Simulation summary

With HSE06, we obtain for ordered Sr2Zn0.5Cd0.5Sn2OS6 in #81 a stiffness matrix element C33 of 75.54 GPa, a stiffness matrix element C44 of 15.81 GPa, a Voigt-Reuss-Hill Poisson ratio ν_VRH of 0.296, a longitudinal wave speed cL in a polycrystal of 4.169 km s⁻¹, a S-wave velocity of the polycrystalline material of 2.243 km s⁻¹ and a Debye characteristic temperature from elastic data of 252.7 K.

With PBEsol, we obtain for Sc2NbMo3 in #166 a stiffness matrix element C33 of 231.4 GPa, a stiffness matrix element C44 of 39.73 GPa, a Voigt-Reuss-Hill Poisson ratio ν_VRH of 0.367, a longitudinal wave speed cL in a polycrystal of 5.549 km s⁻¹, a S-wave velocity of the polycrystalline material of 2.542 km s⁻¹ and a Debye characteristic temperature from elastic data of 324.4 K.

With PBEsol, we obtain for RbLiCuSe2 in I-4m2 a stiffness matrix element C33 of 32.22 GPa, a stiffness matrix element C44 of 20.43 GPa, a Voigt-Reuss-Hill Poisson ratio ν_VRH of 0.309, a longitudinal wave speed cL in a polycrystal of 3.230 km s⁻¹, a S-wave velocity of the polycrystalline material of 1.698 km s⁻¹ and a Debye characteristic temperature from elastic data of 201.1 K.

Calculations on Y2OsPt3Si4 in #115 with r2SCAN yield a stiffness matrix element C33 of 267.6 GPa, a stiffness matrix element C44 of 79.36 GPa, a Voigt-Reuss-Hill Poisson ratio ν_VRH of 0.307, a longitudinal wave speed cL in a polycrystal of 5.230 km s⁻¹, a S-wave velocity of the polycrystalline material of 2.761 km s⁻¹ and a Debye characteristic temperature from elastic data of 358.1 K.

Calculations on TiPd2O6 in #162 (at the lattice parameters of ZrPd2O6) with vdW-DF yield a stiffness matrix element C33 of 163.9 GPa, a stiffness matrix element C44 of 89.06 GPa, a Voigt-Reuss-Hill Poisson ratio ν_VRH of 0.239, a longitudinal wave speed cL in a polycrystal of 6.412 km s⁻¹, a S-wave velocity of the polycrystalline material of 3.756 km s⁻¹ and a Debye characteristic temperature from elastic data of 542.0 K.

With LDA, we obtain for Sr2ZnO3 in P-3m1 (on the lattice of Ca2ZnO3) a stiffness matrix element C33 of 317.7 GPa, a stiffness matrix element C44 of 131.1 GPa, a Voigt-Reuss-Hill Poisson ratio ν_VRH of 0.360, a longitudinal wave speed cL in a polycrystal of 7.028 km s⁻¹, a S-wave velocity of the polycrystalline material of 3.285 km s⁻¹ and a Debye characteristic temperature from elastic data of 485.2 K.

With HSE06, we obtain for Mn2C in #194 a stiffness matrix element C33 of 869.7 GPa, a stiffness matrix element C44 of 258.8 GPa, a Voigt-Reuss-Hill Poisson ratio ν_VRH of 0.215, a longitudinal wave speed cL in a polycrystal of 9.444 km s⁻¹, a S-wave velocity of the polycrystalline material of 5.688 km s⁻¹ and a Debye characteristic temperature from elastic data of 920.3 K.

With r2SCAN, we obtain for ordered Hf0.5Zr0.5Pd6In in #139 a stiffness matrix element C33 of 232.4 GPa, a stiffness matrix element C44 of 89.83 GPa, a Voigt-Reuss-Hill Poisson ratio ν_VRH of 0.319, a longitudinal wave speed cL in a polycrystal of 4.802 km s⁻¹, a S-wave velocity of the polycrystalline material of 2.474 km s⁻¹ and a Debye characteristic temperature from elastic data of 327.7 K.